Calculated properties

At the PBEsol level, ordered NaVBr2.5Cl0.5 [Amm2] (remark: not the ground state) shows a wavenumber of the lowest-lying optical phonon at the Brillouin zone centre (negative if imaginary) of -57.41 cm⁻¹. At the r2SCAN level, cubic titanium disulfide [Fd-3m] (remark: without LO-TO splitting) shows a highest phonon wavenumber at q = 0 (without LO–TO splitting) of 386 cm⁻¹. At the HSE12s level, ordered CsGaBr0.5Cl2.5 [P1] (+1% biaxial strain parallel to (001)) shows a computed smallest valence-to-conduction band gap at the same k-point of 4.857 eV. At the WC level, Zr3Rh2In3 [P-62m] (remark: doubtful: it includes the strain energy of another functional's geometry) shows a formation enthalpy of -0.63 eV atom⁻¹.